Crystal  System  Method  Remark  Maximum Ta-F bond length within the adsorbate [Å]
TaF5 on TaSi2(10-12) with Si termination and an Cl precoverage of 7.9 per nm²  slab area 1.53 × 10⁻¹⁴ cm² per cell  rev-vdW-DF2  the surface itself rearranges; the layer rearranges into a lower form than its reference; may include a further rebuilding of the surface  1.91